According to PBEsol + harmonic transition-state theory on rescaled r2SCAN geometries and vibrations, P$_{\mathrm{i}}$ migration in cubic W (space group Im$\bar{3}$m, No. 229) (p(P2) = 1 bar, dilute-solution approximation, compound formation neglected) (remark: not checked against measurements; the barrier differs much at the rougher settings that chose the path) has a log₁₀[Φ/(atoms m⁻¹ s⁻¹)] at 100 °C of -48.2, a log₁₀[Φ/(atoms m⁻¹ s⁻¹)] at 400 °C of -19.3 and a log₁₀[Φ/(atoms m⁻¹ s⁻¹)] at 800 °C of -5.8.

At the transition-state theory on r2SCAN+rVV10 (no better than guessing on published processes) level, the initial uptake of bis(ethylcyclopentadienyl)ruthenium after the inhibitor butanal (100 Pa; a full layer wherever it stays) on clean Ru(0001) surface versus an a-TiO$_{2}$ surface with 4.1 OH groups per nm² (partial pressure of the precursor: 10 Pa) (remark: this method missed its lab check on sticking probabilities; first steps on ideal surfaces, not a film's selectivity; one patch of a glass that a learned potential made; this approach missed its lab check on selectivity; uptake on Ru(0001) is rough; uptake on TiO2 is rough) shows a log10 of the uptake rate ratio of Ru(0001) to TiO$_{2}$ at 250 °C of 0.2 and a log10 of the uptake rate ratio of Ru(0001) to TiO$_{2}$ at 350 °C of -0.3.